DFT results

* Ga<sub>3</sub>AgLa<sub>4</sub> in P4/mmm: r²SCAN real part of the dielectric function at 633 nm -3.9, imaginary dielectric function ε<sub>2</sub>(633 nm) 21
* TiFeRhPt in I-4m2: r²SCAN saturation magnetisation μ_0M_s 0.63 T, P(E<sub>F</sub>) -48 %
* Mo<sub>12</sub>Zn<sub>11</sub>CuO<sub>48</sub> in P1: r²SCAN local magnetic moment on Cu 0.69 μ_B
* Sn<sub>3</sub>Pr<sub>5</sub> in I4/mcm: r²SCAN Pr 5d PDOS per atom integrated over occupied states 2.1, occupied Pr 5d band center relative to the Fermi level -1.48 eV, Sn 5s PDOS per atom integrated over occupied states 1.4, occupied Sn 5s band center relative to the Fermi level -7.12 eV, Sn 5p PDOS per atom integrated over occupied states 3.0, occupied Sn 5p band center relative to the Fermi level -1.81 eV